Calculated properties

PBEsol run on orthorhombic GaInAsP [Pmm2] finished: bulk modulus = 67 GPa
PET-MAD-S 1.6 (machine-learned potential) run on In5AlAs6 [P-4m2] finished: volume = 27.4 Å³ per atom